Simulation summary

Experiment gives Nb3B2 (P4/mbm) a = 6.185, c = 3.28 Å (tetragonal) and a density of 7.95 g/cm³ (tetragonal, theoretical density). Nb3B2 in P4/mbm, #127 was studied in r2SCAN meta-GGA, where its a-axis lattice constant equals 6.206 angstrom, its lattice parameter c equals 3.295 angstrom, its density equals 7.861 g/cm3, its average nearest-neighbor distance equals 2.228 angstrom and its mean separation ⟨d⟩ between niobium and its 6 closest neighbors equals 2.525 angstrom.
Within DFT (PBEsol), a selenium substitutional on tellurium (Se(Te)) in Sc6CrTe2 in P-62m, #189 (substitution level 1/6) is found to have a substitution energy of -0.47 eV.
Within DFT-LDA, Cs2RbFeF6 in Fm-3m, #225 is found to have a maximum atom-resolved spin moment of 4.277 μ_B.
the Mg2La3In4 (010) surface in C2/m, #12 (film 5.0 angstroms in thickness) was studied in PET-OMAD-S (machine-learned potential), where its surface energy σ equals 0.72 J/m2.